Calculated properties

Task: estimate the r2SCAN+rVV10 result for AuP10 in P-1.
Answer: volume 21.3 Å³ per atom